{"formula": "SiH3SiHSiH3 adsorbed on a silicon-terminated CoSi2(111) slab precovered with 9.0 chlorine atoms per nm²", "case": "1.12 nm² surface supercell", "xc": "rev-vdW-DF2", "remark": "this method missed its lab check on clean surfaces; the layer rearranges into a higher form than its reference, and a lower one may exist; a bond is so stretched that an adsorbate may be little more than its pieces; an adsorbed state may be short-lived; may include a further rebuilding of the surface; the clean surface was searched harder than the layer", "change in adsorption energy from the clean surface (positive if weaker) [eV]": 2.49}
{"formula": "(111) surface of iridium with 25% of its fcc hollows occupied by oxygen in a 2×2 superstructure", "case": "surface Ir atom (bonded to 9 Ir, and to O of the adsorbate; 1.2 Å below the adsorbate-free surface's top heavy atom) beside intact adsorbed tBuOH, adsorption density 0.98 nm⁻²", "xc": "r2SCAN ΔSCF on r2SCAN+rVV10 geometries", "remark": "its lab check passed, but had no case like this", "core-level Ir 4f7/2 binding energy (from the Fermi level, calibrated to one measured line) [eV]": 60.42, "core-level Ir 4f7/2 binding-energy shift (relative to the substrate's own line) [eV]": -0.38, "initial-state part of the Ir 4f7/2 shift (relative to the substrate's own line) [eV]": -0.40, "final-state (screening) part of the Ir 4f7/2 shift (relative to the substrate's own line) [eV]": 0.02}
{"formula": "reactant complex of the gas-phase ligand exchange Sb(N(CH3)2)3 + Al(CH3)3 → Sb(N(CH3)2)2(CH3) + Al(N(CH3)2)(CH3)2", "case": "spin-zero state", "xc": "ωB97X-D3(BJ)", "Al-N distance (bond that the reaction forms) [Å]": 2.03, "Al-N Mayer bond order (bond that the reaction forms)": 0.46}
{"formula": "gaseous Co(tBu-dad)2", "case": "name: bis(1,4-di-tert-butyl-1,4-diazabutadiene)cobalt", "xc": "B2GP-PLYP-D3(BJ)//ωB97X-D3(BJ)", "remark": "the quartet is spin-contaminated, so the true gap may differ much", "electronic energy of the quartet relative to the doublet [eV]": 0.25}